a single Ru adatom on Ru(0001) with Cr in a quarter of its top layer
functional: RPBE
remark: the same calculation in r2SCAN+rVV10 missed its lab check on metal adatoms; functionals disagree on its spin; the added element's arrangement is assumed
adsorption energy from the free atom (negative if bound): -5.035 eV

orthorhombic TiSi2 (titanium silicide) (space group Fddd), N_i, a < b < c
functional: RPBE
remark: not checked against measurements
formation energy relative to that of N's most stable site (extreme Ti-rich limit, where a native defect costs no energy): 0.00 eV
formation energy relative to that of N's most stable site (extreme Si-rich limit, where a native defect costs no energy): 0.14 eV
formation energy relative to that of N's most stable site (chemical potentials midway between their two extremes): 0.00 eV

amorphous phase of In-Ga-Zn-O with 5:1:3 cation stoichiometry, O atom (bonded to 3 In at 2.06 to 2.17 Å), sample 1, generated by quenching, no defect introduced
functional: HSE06 on r2SCAN geometries
remark: such values missed their lab check; a learned potential made the glass; the sign means little, as η is near 1
quadrupole coupling C_Q of ¹⁷O: 3.68 MHz

zinc-blende InAs (space group F-43m), B on As's site
functional: r2SCAN+rVV10 with HSE06 band edges
remark: a charge may not be stable; spin-orbit coupling matters here, and is left out; this method missed its lab check
transition level above valence band (-1/-2): 0.30 eV
transition level below conduction band (-1/-2): 0.13 eV